Computed values

formula	system	theory	remark	energy of adsorption of the unreacted species (exothermic taken as negative) [eV]	reaction energy after byproduct desorption, relative to the separated reactants [eV]	ΔE_rxn from separated reactants to products still adsorbed on the surface [eV]	desorption energy of the gaseous byproduct [eV]
α-cristobalite SiO2(101) with 4.9 single silanols per nm²	reaction O-Si(SiCl3)Cl(OH)* + H2O → O-Si(SiCl3)(OH)2* + HCl (co-reactant's ligand exchange; following O-H* + Si2Cl6 → O-Si(SiCl3)Cl2* + HCl and then O-Si(SiCl3)Cl2* + H2O → O-Si(SiCl3)Cl(OH)* + HCl; the grafted Si is bonded to one O of the surface; SiCl3 = trichlorosilyl), 1.63 nm² cell	HSE06-D3(BJ)//r2SCAN+rVV10 with a CCSD(T) cluster correction	not checked against measurements	-0.75	-0.09	-0.37	0.27